With r²SCAN, we obtain for the Mg_i defect in cubic WN in No. 221 a Bader charge of Mg of 1.71 e, a magnetic moment of Mg of 0 μB, a relaxation volume of 7.0 Å³ and a shortest Mg-N distance of 2.05 Å.
With r²SCAN, we obtain for the V_N-Be_Al associate in w-AlN (charge +2, atom: N with 1 Be at 1.70 Å and 3 Al at 1.87 to 1.90 Å, 1.7 Å from the defect) a Bader charge of N (ground state) of -2.41 e and a change in the Bader charge of N (from the perfect crystal) of -0.01 e.
With ωB97M-V//ωB97X-D3(BJ), we obtain for the product complex of the gas-phase ligand exchange SiH(N(CH3)2)3 + Zn(C2H5)2 → Si(CH2CH3)(N(CH3)2)3 + ZnH(C2H5) (singlet state) (remark: not checked against measurements) an enthalpy at 298 K relative to the separated reactants of -83.4 kJ/mol.
With PBE0-D3(BJ)/SMD//B3LYP-D4, we obtain for the aqueous oxidation of the Ge-Ge bond of GeH(GeH3)(OH)-GeH3 (a cluster model of germanium) by peracetic acid with HF (3 further explicit waters, etchant at 1 mol/L, its parts already together, multistep oxidation) (remark: this method missed its lab check) a Gibbs energy of the reactant complex relative to the separated reactants (25 °C) of 14.9 kJ/mol, a Gibbs energy of the intermediate relative to the separated reactants (adduct, 25 °C) of 27.3 kJ/mol, a Gibbs energy of the second transition state relative to the separated reactants (2 Ge-O bonds form, Ge-Ge breaks and O-O breaks, 25 °C) of 93.7 kJ/mol and a Gibbs energy of the product complex relative to the separated reactants (25 °C) of -348.9 kJ/mol.
With PBEsol ΔSCF on r2SCAN+rVV10 geometries, we obtain for an F atom (bonded to W; F-W 1.85 Å) of intact adsorbed WF6 on bare (-111) surface of monoclinic ZrO2 (θ = 0.75 nm⁻²) (remark: not checked against measurements; at best metastable, as a reacted form is lower; less sure, as electrons probably drifted into a level that the hole pulls down) a core-level F 1s binding-energy shift (relative to F bonded to W in gaseous WF6) of -2.78 eV.
With r2SCAN on HSE06 geometries, we obtain for the N_i defect in bixbyite In2O3 in No. 206 (charge +2, spin 1/2, about C1 symmetry, nucleus: O with 1 N at 1.34 Å and 2 In at 2.21 to 2.27 Å, 1.34 Å from the atom with the most spin) a quadrupole coupling eQVzz/h of ¹⁷O of -10.8 MHz and a net spin on the atom (in its Voronoi cell) of 0.141 electrons.
With HSE, we obtain for the Si_Hf-Al_Hf associate in ferroelectric orthorhombic HfO2 (lowest-energy configuration for each charge state) (remark: not checked against measurements) a relaxation volume (charge -1, Fermi level at the valence band top) of 1.5 Å³, a relaxation volume (charge -1, Fermi level at the conduction band bottom) of 0.1 Å³, a slope of the formation energy with tensile biaxial strain in the (001) plane (charge -1, Fermi level at the valence band top) of -105 meV/% and a slope of the formation energy with tensile strain under uniaxial stress along [100] (charge -1, Fermi level at the valence band top) of -94 meV/%.
With RPBE, we obtain for manganese substituted for molybdenum at the (103)[010] symmetrical tilt grain boundary in C11b-structured MoSi2 (1 solute atom per 0.99 nm²) (remark: not checked against measurements) a Rice-Wang change in the work of separation per solute atom (negative if embrittling) (solute at its most stable site on either fracture surface) of -0.78 eV.
With B3LYP-D4/C-PCM, we obtain for the second intermediate in the aqueous cleavage of the Si-N bond of Si(OH)F2-NHSiH3 (a cluster model of silicon nitride) by two HF (3 further explicit waters, etchant at 1 mol/L, its parts already together, associative path; at this point: adduct) a Si-N distance (bond to the leaving group) of 1.962 Å.
Calculations on the reaction Ir(EtCp)(cod)* + O* → Ir(cod)* + cyclo[C(CH2CH3)(O)CHCHCHCH]* on Ir(211) (cod: 1,5-cyclooctadiene) with rev-vdW-DF2 (remark: this method missed its lab check; an adsorbate's ring lies on the surface, and has nearly left its metal; the saddle is only one stage's, and another may be higher; the barrier may be far too high, as the path may not begin at the reactant's lowest pose; DFT didn't follow the whole path) yield an activation barrier from the separately adsorbed reactants of 1.98 eV.
With LAK on r2SCAN geometries, we obtain for a Ga atom (neighbours O at 1.83, 1.84 and 1.86 Å; H at 1.65 Å; nearest metal Zn at 3.08 Å; 1.65 Å from the defect) at an O vacancy holding one H (charge +1; as H on metal; the missing O was bonded to 1 Ga and 2 Zn; nearest metals Ga at 1.8 Å, Zn at 2.1 Å, Zn at 2.8 Å, Zn at 3.2 Å and Zn at 3.3 Å) in a-InGaZnO (In:Ga:Zn = 1:1:4) (remark: such values missed their lab check; a learned potential made the glass) a quadrupole coupling C_Q of ⁷¹Ga of -5.6 MHz and a field-gradient asymmetry η of 0.28.
With GGA-PBEsol, we obtain for Hf0.5Zr0.5O2 (polar orthorhombic Pca2₁) doped with Sc on 12.5% of the cation sublattice and charge-balanced by vacancies on 3.12% of O sites ((001) film, 0% biaxial strain, Hf14Zr14Sc4O62 SQS cell, homogeneous polarization switching via the tetragonal phase) (remark: the same calculation in r2SCAN+rVV10 missed its lab check; real films switch at far lower fields) an intrinsic coercive field from the path's steepest slope (forward) of 5.6 MV/cm and an intrinsic coercive field from the path's steepest slope (backward) of 5.0 MV/cm.